Formula; Symmetry; Theory; Width of the hyperbolic range of photon energy [eV]; Chroma C*; Lightness L*; Redness a*; Yellowness b*; Least plasma energy over polarisations [eV]
tetragonal Ni6AlSi; No. 123; r2SCAN meta-GGA; 0.00; 2; 86; -1; 2.3; 2.83
tetragonal ThFe2Si2; No. 139; r2SCAN+rVV10; 0.00; 4; 71; 3; -1; 1.90
monoclinic V6GeC3; No. 11; r2SCAN meta-GGA; 0.00; 4; 79; 0.00; 4; 2.49
monoclinic Nb2Te; No. 12; r2SCAN meta-GGA; 0.00; 3; 78; 0.00; 3; 1.26
Ti5Al3N; P63/mcm; r2SCAN meta-GGA; 0.00; 5; 78; 2; 5; 1.80
rhombohedral Ti4MoC4N; No. 166; r2SCAN+rVV10; 0.00; 5; 67; 2; -5; 3.72
orthorhombic Th5Cu6; No. 65; r2SCAN meta-GGA; 0.00; 6; 87; -2; 6; 3.00
Ta7Fe6; R-3m; r2SCAN meta-GGA; 0.00; 3; 81; 0.00; 3; 1.48
monoclinic Y2Mo2Si2C; No. 12; r2SCAN meta-GGA; 0.00; 3; 76; -2; 2; 2.06
orthorhombic Sc3Sn7; No. 65; r2SCAN meta-GGA; 0.00; 1; 84; 0.00; 1; 3.01
cubic Li2IrIn; No. 216; r2SCAN meta-GGA; 0.00; 6; 84; 1; 6; 6.14
tetragonal Ba4SnSb; No. 107; r2SCAN+rVV10; 0.00; 6; 64.4; 5; -3; 0.63